Formula; Symmetry; Functional; Remark; Result
CdZnGe2P4; I-4; M06-SX; -; calculated E_g 1.98 eV
Ga2TeSe; R3m, #160; DFT (LDA); -; E_form -0.40 eV per atom
Li2PbGeSeS3; Cm; PET-OMat-S (machine-learned potential); -; "frequency of the highest optical mode at Γ in the computed cell 373.4 cm-1; formation energy referenced to the I-42m phases of Li2PbGeSe4 and Li2PbGeS4 1.893 meV/atom"
K2AcSbS4; P2/m, #10; BLYP; doubtful; electron effective mass m* 0.38 m₀
Sr2CrWO6 double perovskite; I4/m, #87; MACE-MPA-0 (machine-learned potential); -; lowest q = 0 optical phonon frequency ν_opt (minus sign if imaginary) -45.69 cm-1
Hg2SSe; Pmm2, #25; DFT-r2SCAN; without LO-TO splitting; highest optical phonon frequency at Γ 252 cm-1
Ga2Al3As5; I-4m2; PBEsol+D3(BJ); -; average volume per atom 22.7 Å³ per atom
RhAl4; R-3m, #166; SevenNet-l3i5 (machine-learned potential); -; E_form -0.31 eV per atom